{"formula": "a-InZnO (In:Zn = 1:3)", "case": "In atom (bonded to 6 O; 3.58 Å from the defect) at an O vacancy holding one H (charge +1; as H on metal; the missing O was bonded to 1 In and 3 Zn; nearest metals In at 1.9 Å, Zn at 2.0 Å, Zn at 2.0 Å, Zn at 2.3 Å and Zn at 3.4 Å)", "xc": "HSE06 on r²SCAN geometries", "remark": "such values missed their lab check, which had only other elements; a learned potential made the glass; includes a lasting rearrangement of the glass", "¹¹⁵In NMR quadrupolar coupling parameter C_Q [MHz]": 212}
{"formula": "melt-quenched amorphous InGaZnO4 (quench rate 270 K/ps)", "case": "In atom (bonded to 5 O at 2.04 to 2.38 Å), melt-quench model no. 5, without defects", "xc": "r²SCAN with semicore states", "remark": "such values missed their lab check, which had only other elements; a learned potential made the glass", "¹¹⁵In NMR quadrupolar coupling parameter C_Q [MHz]": 275}
{"formula": "a-InGaO (In:Ga = 3:1)", "case": "In atom (bonded to 6 O at 2.14 to 2.29 Å), melt-quench model no. 3, without defects", "xc": "r²SCAN with semicore states", "remark": "such values missed their lab check, which had only other elements; a learned potential made the glass", "¹¹⁵In NMR quadrupolar coupling parameter C_Q [MHz]": -186}
{"formula": "amorphous phase of In-Ga-Zn-O with 1:1:2 cation stoichiometry", "case": "In atom (bonded to 6 O at 2.11 to 2.37 Å), melt-quench model no. 4, without defects", "xc": "r²SCAN", "remark": "such values missed their lab check, which had only other elements; a learned potential made the glass; the sign means little, as η is near 1", "¹¹⁵In NMR quadrupolar coupling parameter C_Q [MHz]": -157, "EFG tensor asymmetry": 0.95}
{"formula": "a-InGaO (In:Ga = 1:2)", "case": "In atom (bonded to 6 O; 3.64 Å from the defect) at interstitial H (charge -1; as H on metal; nearest metals In at 1.8 Å, In at 2.0 Å, Ga at 2.8 Å, In at 3.0 Å and In at 3.6 Å)", "xc": "LAK on r²SCAN geometries", "remark": "such values missed their lab check, which had only other elements; a learned potential made the glass; usually not the lowest form at this charge; includes a lasting rearrangement of the glass", "¹¹⁵In NMR quadrupolar coupling parameter C_Q [MHz]": 150}
{"formula": "a-InGaO (In:Ga = 1:1)", "case": "In atom (bonded to 5 O at 2.08 to 2.21 Å), melt-quench model no. 3, without defects", "xc": "HSE06 on r²SCAN geometries", "remark": "such values missed their lab check, which had only other elements; a learned potential made the glass", "¹¹⁵In NMR quadrupolar coupling parameter C_Q [MHz]": -157}
{"formula": "amorphous In-Ga-Zn oxide (In:Ga:Zn = 5:1:3)", "case": "In atom (bonded to 6 O; 3.94 Å from the defect) at an O vacancy holding one H (charge -1; as H on metal; the missing O was bonded to 1 Ga and 2 Zn; nearest metals Zn at 2.0 Å, Zn at 2.0 Å, Ga at 2.1 Å, In at 2.6 Å and Ga at 3.3 Å)", "xc": "r²SCAN", "remark": "such values missed their lab check, which had only other elements; a learned potential made the glass; metals trap two of the electrons, and in HSE06 such forms are almost never as stable as charge +1", "¹¹⁵In NMR quadrupolar coupling parameter C_Q [MHz]": 144, "EFG tensor asymmetry": 0.74}
{"formula": "amorphous phase of In-Ga-Zn-O with 10:1:1 cation stoichiometry", "case": "In atom (bonded to 5 O; to 6 O without the defect; 2.45 Å from the defect) at an O vacancy (charge +2; the missing O was bonded to 3 In and 1 Zn; nearest metals In at 2.5 Å, In at 2.5 Å, In at 2.6 Å, Zn at 2.7 Å and In at 3.3 Å)", "xc": "HSE06 on r²SCAN geometries", "remark": "such values missed their lab check, which had only other elements; a learned potential made the glass", "¹¹⁵In NMR quadrupolar coupling parameter C_Q [MHz]": 294}
{"formula": "amorphous phase of In-Ga-Zn-O with 2:3:1 cation stoichiometry", "case": "In atom (bonded to 5 O; 3.92 Å from the defect) at an O vacancy holding two H (charge 0; as two H on metals; the missing O was bonded to 2 In, 1 Ga and 1 Zn; nearest metals In at 1.8 Å, Ga at 2.1 Å, Zn at 2.4 Å, In at 2.4 Å and In at 3.4 Å)", "xc": "HSE06 on r²SCAN geometries", "remark": "such values missed their lab check, which had only other elements; a learned potential made the glass; the sign means little, as η is near 1", "¹¹⁵In NMR quadrupolar coupling parameter C_Q [MHz]": 138}
{"formula": "amorphous phase of In-Ga-Zn-O with 4:2:3 cation stoichiometry", "case": "In atom (bonded to 5 O and 1 H; to 6 O without the defect; 2.18 Å from the defect) at an O vacancy holding two H (charge 0; as two H on metals; the missing O was bonded to 2 In and 2 Ga; nearest metals Ga at 1.7 Å, Ga at 2.2 Å, In at 2.4 Å, In at 2.4 Å and Zn at 3.6 Å)", "xc": "r²SCAN", "remark": "such values missed their lab check, which had only other elements; a learned potential made the glass; the sign means little, as η is near 1", "¹¹⁵In NMR quadrupolar coupling parameter C_Q [MHz]": 135, "EFG tensor asymmetry": 0.98}
{"formula": "a-InZnO (In:Zn = 5:1)", "case": "In atom (bonded to 5 O at 2.05 to 2.23 Å) (the higher in coupling of 2 such), melt-quench model no. 2, without defects", "xc": "HSE06 on r²SCAN geometries", "remark": "such values missed their lab check, which had only other elements; a learned potential made the glass", "¹¹⁵In NMR quadrupolar coupling parameter C_Q [MHz]": 216}
{"formula": "amorphous phase of In-Ga-Zn-O with 3:1:1 cation stoichiometry", "case": "In atom (bonded to 6 O at 2.07 to 2.28 Å), melt-quench model no. 2, without defects", "xc": "r²SCAN with semicore states", "remark": "such values missed their lab check, which had only other elements; a learned potential made the glass", "¹¹⁵In NMR quadrupolar coupling parameter C_Q [MHz]": -213}
{"formula": "amorphous phase of In-Ga-Zn-O with 1:3:2 cation stoichiometry", "case": "In atom (bonded to 4 O and 1 H; to 5 O without the defect; 1.83 Å from the defect) at an O vacancy holding one H (charge -1; as H on metal; the missing O was bonded to 2 In, 1 Ga and 1 Zn; nearest metals Ga at 1.8 Å, In at 1.9 Å, Zn at 2.6 Å, In at 3.0 Å and Ga at 3.6 Å)", "xc": "r²SCAN", "remark": "such values missed their lab check, which had only other elements; a learned potential made the glass; it may ionize in a larger cell; metals trap two of the electrons, and in HSE06 such forms are almost never as stable as charge +1", "¹¹⁵In NMR quadrupolar coupling parameter C_Q [MHz]": 181, "EFG tensor asymmetry": 0.65}
{"formula": "amorphous In-Zn oxide (In:Zn = 2:1)", "case": "In atom (bonded to 6 O at 2.08 to 2.27 Å), defect-free, quenched sample 1", "xc": "r²SCAN with semicore states", "remark": "such values missed their lab check, which had only other elements; a learned potential made the glass", "¹¹⁵In NMR quadrupolar coupling parameter C_Q [MHz]": 129}
{"formula": "amorphous In-Ga-Zn oxide (In:Ga:Zn = 1:1:4)", "case": "In atom (with a share of the trapped electrons; neighbours O at 2.08, 2.15, 2.24, 2.41 and 2.48 Å; nearest metal Ga at 2.58 Å; 1.77 Å from the defect) at an O vacancy holding one H (charge -1; as H on metal; the missing O was bonded to 1 In and 3 Zn; nearest metals Ga at 1.5 Å, In at 1.8 Å, Zn at 2.5 Å, Zn at 2.6 Å and Zn at 3.3 Å)", "xc": "HSE06 on r²SCAN geometries", "remark": "such values missed their lab check, which had only other elements; a learned potential made the glass; metals trap two of the electrons, and in HSE06 such forms are almost never as stable as charge +1", "¹¹⁵In NMR quadrupolar coupling parameter C_Q [MHz]": 353, "EFG tensor asymmetry": 0.85}
{"formula": "amorphous phase of In-Ga-Zn-O with 2:1:1 cation stoichiometry", "case": "In atom (bonded to 5 O; 3.24 Å from the defect) at an O vacancy (charge 0; the missing O was bonded to 1 In and 2 Ga; nearest metals Ga at 1.6 Å, Ga at 1.6 Å, In at 2.1 Å, Zn at 3.2 Å and In at 3.2 Å)", "xc": "r²SCAN", "remark": "such values missed their lab check, which had only other elements; a learned potential made the glass", "¹¹⁵In NMR quadrupolar coupling parameter C_Q [MHz]": 202, "EFG tensor asymmetry": 0.67}